FeB-type hafnium monosilicide, (001) slab, 7.8 Å film by PBEsol -> E_vac − E_F 4.10 eV